Computed values

r²SCAN-L predicts that Fe1 Ga1 Si1 (#216) (remark: doubtful: a missing or small moment may come from starting with too little spin, or none) has an electronic density of states near the Fermi level (within about 0.2 eV) of 0.832 states/eV per atom and a ⟨v_F⟩ of 4.180 10⁵ m/s.
WC predicts that La4Sc (R-3m) (at 1 GPa) has an electronic density of states near the Fermi level (within about 0.2 eV) of 1.676 states/eV per atom.
hybrid DFT (HSE06) gives As2 Si1 Ti3 Zr3 (#189) an electronic density of states near the Fermi level (within about 0.2 eV) of 0.279 states/eV per atom.
optB88-vdW gives Ru1 Ti1 V2 (#71) an electronic density of states near the Fermi level (within about 0.2 eV) of 0.674 states/eV per atom and a ⟨v_F⟩ of 4.387 10⁵ m/s.
MS2 gives Sc4PAsBi2 (P2/m) (at 1.5 GPa) an electronic density of states near the Fermi level (within about 0.2 eV) of 0.251 states/eV per atom.
DFT-LDA predicts that Ca1 Lu1 Se2 (#166) has an electronic density of states near the Fermi level (within about 0.2 eV) of 0.355 states/eV per atom and a ⟨v_F⟩ of 6.485 10⁵ m/s.
DFT (r2SCAN) gives Cu2 Nb1 (#139) (fixed NbNi₂ cell) an electronic density of states near the Fermi level (within about 0.2 eV) of 0.636 states/eV per atom and a ⟨v_F⟩ of 3.835 10⁵ m/s.
WC gives CrB (Cmcm) an electronic density of states near the Fermi level (within about 0.2 eV) of 0.672 states/eV per atom and a ⟨v_F⟩ of 3.389 10⁵ m/s.
DFT-LDA gives Cu2 La1 P2 (#139) an electronic density of states near the Fermi level (within about 0.2 eV) of 0.329 states/eV per atom.
DFT (r2SCAN) predicts that LuAuSi (P63/mmc) (remark: doubtful) has an electronic density of states near the Fermi level (within about 0.2 eV) of 0.309 states/eV per atom.
DFT-LDA gives Nb5 Ru1 (#123) an electronic density of states near the Fermi level (within about 0.2 eV) of 0.802 states/eV per atom.
rSCAN gives VAu (P4/nmm) (at 8 GPa) an electronic density of states near the Fermi level (within about 0.2 eV) of 0.559 states/eV per atom, a ⟨v_F⟩ of 3.952 10⁵ m/s, a spin polarization near E_F of 26.86 % and a highest spin moment of any atom of 0.843 μ_B.